cubic LiHoPtSn (space group F-43m, no. 216); DFT-PBE (remark: 4f levels left out); calculated band gap 0.68 eV
monoclinic Cs$_{2}$PbSn (space group C2/c, no. 15); hybrid DFT (HSE06); calculated band gap 1.32 eV